{"compound": "PdPt₃", "space_group": "P6₃/mmc", "system": "(0001) slab, 7.0-Å-thick slab", "method": "EAM (force field)", "surface energy [J/m2]": 2.00}
{"compound": "Hf5Ga", "space_group": "Cmmm", "system": "(010) surface, 13.1 Å film", "method": "PBEsol", "WF [eV]": 4.28}
{"compound": "PtRu₂Ti₃", "space_group": "P4/mmm", "system": "(110) slab, 8.8-Å-thick slab", "method": "vdW-DF2", "remark": "doubtful: it includes the strain energy of another functional's geometry", "surface energy [J/m2]": 1.46}
{"compound": "Ba7Au2In2", "space_group": "C2/m", "system": "neutral Ba vacancy (site 1 of 3), 33-atom cell", "method": "PBEsol", "remark": "doubtful: the average over energy may be far from the value at the Fermi level itself, and can even change the other way", "electronic DOS in a window of about ±0.4 eV centered on the Fermi energy [states/eV per atom]": 1.007}
{"compound": "In₄Rb₄Po₃Te", "space_group": "Cm", "method": "PET-MAD-S 1.6 (machine-learned potential)", "bulk modulus [GPa]": 19}
{"compound": "ReWTe₄", "space_group": "P-1", "system": "two-dimensional crystal, 2 layers thick", "method": "r2SCAN+D3(BJ)", "electronic DOS in a window of about ±0.2 eV centered on the Fermi energy [states/eV per atom]": 0.292}
{"compound": "Hg₃Cd₃MgTe₇", "space_group": "Cm", "system": "Sb_Te (site 2 of 7), 1 out of 21", "method": "HSE06", "theoretical widest band gap in the vicinity of the Fermi level [eV]": 0.574, "theoretical E_LUMO − E_HOMO [eV]": 0.000}
{"compound": "Ag3Ga2", "space_group": "R-3", "system": "(10-11) surface, 12.0 Å film", "method": "r2SCAN+SOC", "remark": "doubtful: it includes the strain energy of another functional's geometry", "surface energy [J/m2]": 0.51}